First-principles data

Crystal	System	Method	Remark	Result
wurtzite ZnO with Ca on 50% of the cation sites	stress-free, one quasi-random Zn24Ca24O48 cell, lowest unconstrained path found for polarization reversal in 48 formula units	r2SCAN+rVV10	not checked against measurements	switching barrier 11.5 meV per formula unit
wurtzite AlN doped with 16.7% Sc on the cation sites, with the dopants aligned in continuous columns along the c axis	mechanically free, Al40Sc8N48 cell, lowest of the unconstrained pathways found for reversing the polarization of 48 formula units	DFT (LDA)	not checked against measurements	switching barrier 81.2 meV per formula unit
polar orthorhombic (Pca21) HfO2 with Sr on 3.12% of the cation sites and compensating vacancies on 1.56% of the O sites	(111) film at +1% biaxial strain, one quasi-random Hf31SrO63 cell, uniform polarization reversal through the tetragonal structure	DFT-PBEsol	not checked against measurements; the tetragonal structure is distorted	switching barrier 57.1 meV per formula unit; energy of the reversed state relative to the start, with the dopants left in place 21.7 meV per formula unit; spontaneous polarization (half the charge switched along c) 47.5 μC/cm²
polar Pca2₁ Hf0.5Zr0.5O2 containing Sb on 12.5% of cation sites together with compensating O-site vacancies on 3.12% of O sites	zero stress, single Hf14Zr14Sb4O62 SQS, homogeneous polarization switching via Pbcm, O ions crossing the cation planes	DFT-PBEsol	not checked against measurements	switching barrier 164.2 meV per formula unit; energy of the reversed state relative to the start, with the dopants left in place 31.6 meV per formula unit; spontaneous polarization (half the charge switched along c) 74.5 μC/cm²
o-ZrO2 (Pca2₁, polar)	film orientation (111), -1% biaxial strain, lowest unconstrained path located for switching 32 formula units	DFT (LDA)	not checked against measurements	switching barrier 36.8 meV per formula unit
wurtzite AlN with 8.33% In on the cation sublattice	Al44In4N48 SQS (one configuration), (0001) film strained biaxially by +2%, homogeneous +P to -P or reverse switching through the layered hexagonal structure	HSE06 on r2SCAN+rVV10 geometries	not checked against measurements	switching barrier 324.1 meV per formula unit
polar Pca2₁ Hf0.5Zr0.5O2 containing La on 6.25% of cation sites together with compensating O-site vacancies on 1.56% of O sites	no applied stress, one quasirandom Hf15Zr15La2O63 supercell, lowest-energy route found for polarity inversion of 32 f.u., path unconstrained	HSE06 on r2SCAN+rVV10 geometries	not checked against measurements	switching barrier 52.8 meV per formula unit
wurtzite Al0.67Sc0.33N with 8.33% B on the cation sublattice	(0001) film under 0% biaxial strain, one quasirandom Al28Sc16B4N48 supercell, lowest of the unconstrained polarization-reversal paths found, 48 f.u. reversed	DFT (LDA)	not checked against measurements	switching barrier 50.8 meV per formula unit